Computed values

With r2SCAN+rVV10, we obtain for Cs2WSe4 (space group No. 62) a magnetization M of 0.00 Bohr magnetons per atom.
With DFT-r2SCAN, we obtain for CuTcO4 (space group No. 82) a calculated energy band gap of 1.04 eV.
With DFT-r2SCAN, we obtain for C14 Laves phase NbFe2 (space group No. 194) a V/N of 13.7 A^3/atom.
Calculations on Cs4NbSbCl12 (space group No. 123) with r2SCAN+rVV10 yield a calculated energy band gap of 0.00 eV.
Calculations on ordered GaSb0.5As0.5 (space group No. 26) with r2SCAN+rVV10 yield a ΔHf of -0.29 eV atom⁻¹.
With PBE+U, we obtain for FeVF8 (space group P21) a maximum on-site magnetic moment of 4.00 μ_B, a magnetic polarization J of 0.00 T and an energy of the lowest non-ferromagnetic order relative to the ferromagnetic state of -111 meV per magnetic atom.
Calculations on Ag3VO4 (space group No. 1) with DFT-HSE06 yield a calculated energy band gap of 2.76 eV.
With r2SCAN+U, we obtain for ilmenite-type CoMnO3 (gap: own, wavelength: 589, thickness: 500) an optical birefringence at 589 nm of 0.094.
Calculations on VO(SO4) (space group No. 9) with r2SCAN+U yield a maximum on-site magnetic moment of 0.74 μ_B, a magnetic polarization J of 0.00 T and an energy of the lowest non-ferromagnetic order relative to the ferromagnetic state of -2.6 meV per magnetic atom.
Calculations on Sc2RhAgBi2 (space group No. 115) with DFT-HSE06 yield a calculated smallest direct band-gap energy Eg,dir of 0.25 eV.
With DD-r2SCANH with spin-orbit coupling, we obtain for Al3RhO6 (space group No. 146) a calculated energy band gap of 5.45 eV.
With DFT-HSE06, we obtain for KLu(SO4)2 (space group No. 164) a calculated smallest direct band-gap energy Eg,dir of 7.44 eV.